DFT (r2SCAN) predicts that B<sub>2</sub>CS (space group I-42d) (T = 600 K) has a lattice thermal conductivity of 54 W/(m K), an isotopically pure lattice thermal conductivity of 58 W/(m K), a lattice thermal conductivity in 100 nm grains of 34 W/(m K), a lattice thermal diffusivity of 14 mm²/s, an isochoric heat capacity of 3.83 MJ/(m³ K) and a heat capacity weighted anharmonic linewidth percent of frequency of 0.40.
DFT (r2SCAN) gives In<sub>2</sub>GeS<sub>4</sub> (space group Pnma) (T = 300 K) a lattice thermal conductivity (a) of 1.1 W/(m K), a lattice thermal conductivity (b) of 3.8 W/(m K) and a lattice thermal conductivity (c) of 1.9 W/(m K).
r2SCAN+U gives MnFeTi2O6 (space group P1) (at 600 K) a lattice thermal conductivity of 3.9 W/(m K), an isotopically pure lattice thermal conductivity of 3.9 W/(m K), a lattice thermal conductivity in 100 nm grains of 3.1 W/(m K), a lattice thermal diffusivity of 1.1 mm²/s, an isochoric heat capacity of 3.57 MJ/(m³ K) and a heat capacity weighted anharmonic linewidth percent of frequency of 5.8.
r2SCAN+rVV10 predicts that SnCa<sub>2</sub>Te<sub>3</sub> (space group Immm) (T = 300 K) has a lattice thermal conductivity of 2.7 W/(m K), an isotopically pure lattice thermal conductivity of 2.7 W/(m K), a lattice thermal conductivity in 100 nm grains of 2.1 W/(m K), a lattice thermal diffusivity of 2.1 mm²/s, an isochoric heat capacity of 1.25 MJ/(m³ K) and a heat capacity weighted anharmonic linewidth percent of frequency of 3.3.
DFT (r2SCAN) gives CoI<sub>2</sub>O<sub>6</sub> (space group P2<sub>1</sub>) (T = 300 K) a lattice thermal conductivity of 2.2 W/(m K), an isotopically pure lattice thermal conductivity of 2.2 W/(m K), a lattice thermal conductivity in 100 nm grains of 1.7 W/(m K), a lattice thermal diffusivity of 0.98 mm²/s, an isochoric heat capacity of 2.21 MJ/(m³ K) and a heat capacity weighted anharmonic linewidth percent of frequency of 2.7.
DFT (r2SCAN) predicts that ordered AlAs<sub>0.5</sub>P<sub>0.5</sub> (space group I-42d) (T = 300 K) has a lattice thermal conductivity of 46 W/(m K), an isotopically pure lattice thermal conductivity of 46 W/(m K), a lattice thermal conductivity in 100 nm grains of 14 W/(m K), a lattice thermal diffusivity of 28 mm²/s, an isochoric heat capacity of 1.63 MJ/(m³ K) and a heat capacity weighted anharmonic linewidth percent of frequency of 0.36.
r2SCAN+U gives ScFeBa<sub>2</sub>O<sub>6</sub> (space group Fm-3m) (T = 600 K) a lattice thermal conductivity of 4.1 W/(m K), an isotopically pure lattice thermal conductivity of 4.1 W/(m K), a lattice thermal conductivity in 100 nm grains of 3.2 W/(m K), a lattice thermal diffusivity of 1.3 mm²/s, an isochoric heat capacity of 3.06 MJ/(m³ K) and a heat capacity weighted anharmonic linewidth percent of frequency of 3.9.
DFT (r2SCAN) predicts that B19 RhMo (space group Pmma) (T = 600 K) (remark: metallic, and in good metals electrons carry most of the heat; the lattice part leaves out scattering by electrons, so may be too high) has a lattice thermal conductivity of 10 W/(m K), an isotopically pure lattice thermal conductivity of 11 W/(m K), a lattice thermal conductivity in 100 nm grains of 8.7 W/(m K), a lattice thermal diffusivity of 3.7 mm²/s, an isochoric heat capacity of 2.82 MJ/(m³ K) and a heat capacity weighted anharmonic linewidth percent of frequency of 0.95.